Simulation summary

Calculations on Mn3Fe(PO4)4 (Pm) with r²SCAN+U yield a nearest neighbours (P–O) of 1.51 Å, a nearest neighbours (Mn–O) of 1.85 Å and a nearest neighbours (Fe–O) of 1.92 Å. With r²SCAN+U, we obtain for potassium cobalt formate (C2/c) a gap slope with pressure of -34.4 meV/GPa, a calculated gap slope with log volume of 0.90 eV, a calculated least direct gap slope with log volume of 0.87 eV, a log moment slope with log volume of -0.01 and a hydrostatic bulk modulus of 26.1 GPa.